Calculated properties

compound	case	functional	remark	parent-crystal ΔE vs. bulk monoclinic (P21/c) [meV per cation]
a free-standing (001) film of 6 cation layers cut from polar orthorhombic (Pca21) HfO2	polar axis c, with 2 H2O taken up on each face per 26 Å² cell, faces named by its polarization as cut	LDA on r2SCAN+rVV10 geometries	not checked against measurements	48.6
free-standing Hf0.5Zr0.5O2 slab (parent phase: tetragonal P42/nmc, orientation: (112), cation layers: 8)	Miller indices referred to a 3.6 × 3.6 × 5.2 Å cell, alternating Hf and Zr planes, 1 O each replaced by 2 F per surface per 37 Å² cell	LDA on r2SCAN+rVV10 geometries	not checked against measurements	84.7
free-standing ZrO2 slab (parent phase: tetragonal P42/nmc, orientation: (112), cation layers: 8)	indices w.r.t. 3.6×3.6×5.2 Å cell, O swapped for 2 F on both sides, 3× per side per 37 Å²	LDA on r2SCAN+rVV10 geometries	not checked against measurements	54.7